Computed values

formula; space group; functional; computed band gap Eg [eV]; expt.
Gd6CoTe2; P-62m, hexagonal; r2SCAN meta-GGA; 0.00; -
RbCuCl2; C2/m, monoclinic; r2SCAN+rVV10; 3.21; -
PtBr4; P2/c, monoclinic; HSE06 hybrid DFT; 1.81; -
ZnIn2S4; Pc, monoclinic; HSE06 hybrid DFT; 2.68; ZnIn2S4 (phase not stated): band gap = 2.6 eV (single crystal, photoelectric measurements)